EAM (force field) gives Pd<sub>2</sub>Ni<sub>3</sub> in Pm an isotropic shear modulus μ (Hill approximation) of 43.87 GPa, an isotropic Young's modulus in the Voigt–Reuss–Hill (VRH) scheme of 120.2 GPa, a frequency of the highest optical mode at Γ in the computed cell of 272.1 cm^-1, a ν<sub>H</sub> of 0.370, an aggregate compressional wave velocity V<sub>P</sub> of 4.574 km/s and an isotropic aggregate V<sub>S</sub> of 2.079 km/s.

PET-OMat-S (machine-learned potential) predicts that Rh<sub>3</sub>NiAl<sub>6</sub> in P3m1 has an isotropic shear modulus μ (Hill approximation) of 57.61 GPa, an isotropic Young's modulus in the Voigt–Reuss–Hill (VRH) scheme of 151.9 GPa, a second-order elastic constant C<sub>11</sub> of 211.2 GPa, a second-order elastic constant C<sub>12</sub> of 103.8 GPa, a second-order elastic constant C<sub>13</sub> of 96.36 GPa and a second-order elastic constant C<sub>33</sub> of 242.7 GPa.

SevenNet-0 (machine-learned potential) predicts that ZrAuGa in Pnma (remark: doubtful: it relaxed to a cell whose proportions differ from the given one's by over 8%) has an isotropic shear modulus μ (Hill approximation) of 20.46 GPa, an isotropic Young's modulus in the Voigt–Reuss–Hill (VRH) scheme of 58.28 GPa, a ν<sub>H</sub> of 0.424, an aggregate compressional wave velocity V<sub>P</sub> of 3.813 km/s, an isotropic aggregate V<sub>S</sub> of 1.385 km/s and a Debye temperature from elastic constants of 176.8 K.

SevenNet-0 (machine-learned potential) predicts that La2Nb2O5S2 in I4/mmm has an isotropic shear modulus μ (Hill approximation) of 37.59 GPa, an isotropic Young's modulus in the Voigt–Reuss–Hill (VRH) scheme of 101.6 GPa, a second-order elastic constant C<sub>11</sub> of 226.3 GPa, a second-order elastic constant C<sub>12</sub> of 55.22 GPa, a second-order elastic constant C<sub>13</sub> of 79.11 GPa and a second-order elastic constant C<sub>33</sub> of 157.9 GPa.

MACE-MPA-0 (machine-learned potential) predicts that Zr<sub>2</sub>ZnAl in Amm2 has an isotropic shear modulus μ (Hill approximation) of 51.95 GPa, an isotropic Young's modulus in the Voigt–Reuss–Hill (VRH) scheme of 132.5 GPa, a ν<sub>H</sub> of 0.276, an aggregate compressional wave velocity V<sub>P</sub> of 5.303 km/s, an isotropic aggregate V<sub>S</sub> of 2.952 km/s and a Debye temperature from elastic constants of 365.9 K.

MACE-MPA-0 (machine-learned potential) predicts that MnPt2Al4 in R-3m has an isotropic shear modulus μ (Hill approximation) of 66.50 GPa, an isotropic Young's modulus in the Voigt–Reuss–Hill (VRH) scheme of 171.8 GPa, a second-order elastic constant C<sub>11</sub> of 235.8 GPa, a second-order elastic constant C<sub>12</sub> of 100.1 GPa, a second-order elastic constant C<sub>13</sub> of 77.50 GPa and a second-order elastic constant C<sub>33</sub> of 256.2 GPa.

PET-OMat-S (machine-learned potential) predicts that Rh<sub>3</sub>NiB<sub>2</sub> in C2/m has an isotropic shear modulus μ (Hill approximation) of 58.12 GPa, an isotropic Young's modulus in the Voigt–Reuss–Hill (VRH) scheme of 159.8 GPa, a ν<sub>H</sub> of 0.374, an aggregate compressional wave velocity V<sub>P</sub> of 5.551 km/s, an isotropic aggregate V<sub>S</sub> of 2.486 km/s and a Debye temperature from elastic constants of 370.5 K.

MACE-MPA-0 (machine-learned potential) predicts that NbFeP in Pnma has an isotropic shear modulus μ (Hill approximation) of 130.8 GPa, an isotropic Young's modulus in the Voigt–Reuss–Hill (VRH) scheme of 338.5 GPa, a ν<sub>H</sub> of 0.294, an aggregate compressional wave velocity V<sub>P</sub> of 7.611 km/s, an isotropic aggregate V<sub>S</sub> of 4.109 km/s and a Debye temperature from elastic constants of 583.1 K.

PET-OMat-S (machine-learned potential) predicts that Ba<sub>4</sub>H<sub>4</sub>Se<sub>4</sub>I<sub>3</sub>Br in Cm has an isotropic shear modulus μ (Hill approximation) of 4.62 GPa, an isotropic Young's modulus in the Voigt–Reuss–Hill (VRH) scheme of 12.50 GPa, a frequency of the highest optical mode at Γ in the computed cell of 2361 cm^-1, a BaHSeI–BaHSeBr mixing energy (P63mc endmembers as reference) of 2.217 meV atom⁻¹, a ν<sub>H</sub> of 0.352 and an aggregate compressional wave velocity V<sub>P</sub> of 2.303 km/s.

PET-OMat-S (machine-learned potential) predicts that KTl<sub>2</sub>Br<sub>3</sub> in Immm has an isotropic shear modulus μ (Hill approximation) of 6.82 GPa, an isotropic Young's modulus in the Voigt–Reuss–Hill (VRH) scheme of 17.71 GPa, a ν<sub>H</sub> of 0.299, an aggregate compressional wave velocity V<sub>P</sub> of 2.193 km/s, an isotropic aggregate V<sub>S</sub> of 1.175 km/s and a Debye temperature from elastic constants of 115.7 K.

PET-OMAD-S (machine-learned potential) gives Hg<sub>2</sub>ZnTe<sub>3</sub> in Cc an isotropic shear modulus μ (Hill approximation) of 14.33 GPa, an isotropic Young's modulus in the Voigt–Reuss–Hill (VRH) scheme of 38.70 GPa, a ν<sub>H</sub> of 0.350, an aggregate compressional wave velocity V<sub>P</sub> of 2.919 km/s, an isotropic aggregate V<sub>S</sub> of 1.401 km/s and a Debye temperature from elastic constants of 147.4 K.

MACE-MPA-0 (machine-learned potential) gives LaNi<sub>2</sub>SbN in Cmcm an isotropic shear modulus μ (Hill approximation) of 36.28 GPa, an isotropic Young's modulus in the Voigt–Reuss–Hill (VRH) scheme of 96.49 GPa, a ν<sub>H</sub> of 0.330, an aggregate compressional wave velocity V<sub>P</sub> of 4.252 km/s, an isotropic aggregate V<sub>S</sub> of 2.143 km/s and a Debye temperature from elastic constants of 281.1 K.